First-principles data

Q: What does CHGNet 0.3.0 (machine-learned potential) give for YMoO3 (#62) (+2.4% uniaxial deformation along [001], cell otherwise fixed) (remark: not the ground state)?
A: The E(ε) − E(0) is 3.458 meV atom⁻¹ and the axial stress under uniaxial loading (tensile positive) is 3.491 GPa.